Calculated properties

Q: What does HISS give for the (010) surface of RbKC2 [Pnma] (5.7 Å film)?
A: The CBM depth below vacuum is 0.62 eV.

Task: estimate the r2SCAN result for CsKAcBiTe4 [P2/m].
Answer: E_f -1.22 eV per atom

Task: estimate the PBEsol result for F substituting for O (next to 1 Pt and 2 Sn) in SnPtO4 [I41md] (1 in 16) (remark: doubtful: two programs disagree under PBEsol).
Answer: computed gap between the highest occupied and lowest unoccupied levels 0.107 eV

Q: What does PBEsol give for Ti3MoN2 [C2/m, #12]?
A: The E_f is -1.19 eV per atom.